Simulation summary

According to GGA-PBEsol, magnesium metaphosphate in P-31m has an elastic stiffness constant C13 of 52.89 GPa, an elastic stiffness constant C33 of 230.4 GPa, an elastic stiffness constant C44 of 68.92 GPa, a Poisson's ratio νH in the Hill approximation of 0.235, a polycrystalline longitudinal sound velocity of 9.207 km s⁻¹ and an aggregate shear-wave velocity VS of 5.422 km s⁻¹.

According to GGA-PBEsol, InSbS4 in I-4 has an elastic stiffness constant C13 of 16.38 GPa, an elastic stiffness constant C33 of 29.38 GPa, an elastic stiffness constant C44 of 14.09 GPa, a Poisson's ratio νH in the Hill approximation of 0.257, a polycrystalline longitudinal sound velocity of 2.525 km s⁻¹ and an aggregate shear-wave velocity VS of 1.444 km s⁻¹.